DFT results

Formula & Space group & System & Functional & Remark & Result & observed \\
\hline
willemite-II Si3N4 & I-43d & C substituting for N, 1 in 16 & DFT-r2SCAN & - & computed largest gap near E$_F$ 2.408 eV; computed energy gap between occupied and unoccupied states 1.687 eV & undoped Si3N4 (amorphous): band gap 5.0 eV (stoichiometric) \\
SnSi$_7$C$_8$ & Pm, monoclinic & - & HSE06@PBE & - & computed largest gap near E$_F$ 2.423 eV; computed energy gap between occupied and unoccupied states 2.423 eV & - \\
Al6N5P & Cm & neutral Al vacancy (site 2 of 6), 36-atom cell & DFT-PBEsol & - & computed largest gap near E$_F$ 1.046 eV; computed energy gap between occupied and unoccupied states 0.297 eV & - \\
Al$_2$AsP & P3m1, trigonal & - & DFT-HSE06 & - & computed largest gap near E$_F$ 2.580 eV; computed energy gap between occupied and unoccupied states 2.580 eV & - \\
Zn$_2$InAl$_3$O$_8$ & P1, triclinic & neutral O vacancy defect (site 5 of 8), simulation box of 28 atoms & PBE+D3(BJ) & - & computed largest gap near E$_F$ 2.135 eV; computed energy gap between occupied and unoccupied states 2.135 eV & - \\
Sn$_3$GeO$_8$ & Immm, orthorhombic & neutral O vacancy defect (site 2 of 3), simulation box of 24 atoms & DFT-r2SCAN & - & computed largest gap near E$_F$ 2.145 eV; computed energy gap between occupied and unoccupied states 2.145 eV & - \\
SiO$_2$ & C2, monoclinic & H at the O position (site 3 of 5), substitution level 1/16 & HSE06@PBE & - & computed largest gap near E$_F$ 3.273 eV; computed energy gap between occupied and unoccupied states 2.926 eV; total magnetization of the cell 1 μB; maximum spin magnetic moment on a single atom 0.290 μB & undoped SiO2 (amorphous, fused silica): band gap 8.7 eV \\
chalcopyrite LiInTe2 & I-42d & Ni substituting for Li, 1 in 8 & DFT-PBEsol & doubtful & computed largest gap near E$_F$ 0.583 eV; computed energy gap between occupied and unoccupied states 0.000 eV & undoped LiInTe2 (tetragonal, I-42d): band gap 1.5 eV (direct) \\
Al4GaN5 & R-3m & neutral Ga-on-Al antisite (site 2 of 2), 40-atom cell & DFT-HSE06 & - & computed largest gap near E$_F$ 4.127 eV; computed energy gap between occupied and unoccupied states 4.127 eV & - \\
Ge$_2$STe & Pm, monoclinic & - & PBE+rVV10L & - & computed largest gap near E$_F$ 0.401 eV; computed energy gap between occupied and unoccupied states 0.401 eV & - \\
SnSi$_5$C$_6$ & P3m1, trigonal & neutral H interstitial defect, simulation box of 36 atoms & DFT-r2SCAN & - & computed largest gap near E$_F$ 1.422 eV; computed energy gap between occupied and unoccupied states 0.000 eV & - \\
Cd2SeTe & R3m & - & DFT-r2SCAN & - & computed largest gap near E$_F$ 0.636 eV; computed energy gap between occupied and unoccupied states 0.636 eV & - \\